Simulation summary

PbMoSe₄ (space group I4₁/a)
functional: PET-OMat-S (machine-learned potential)
volume per atom: 29.4 Å³ per atom

NbAlC (space group P4/nmm)
functional: HSE06
calculated band-gap energy: 0.00 eV

LiSb₃O₄Cl₂ (space group Amm2), ε_biax = +2% in the (100) plane
functional: MACE-MPA-0 (machine-learned potential)
remark: without LO-TO splitting
highest Γ-point phonon frequency: 550 1/cm

SrMgAg₂Si₂ (space group P3̄m1)
functional: TM
formation energy: -0.22 eV per atom